Calculated properties

antimony selenide bromide (P2$_{1}$/m) | r2SCAN+D4 | shear modulus 7 GPa | Young's modulus 18 GPa
BiMn$_{3}$(IO$_{3}$)(SeO$_{3}$)$_{7}$ (P1) | DFT-HSE06 | calculated band gap 2.06 eV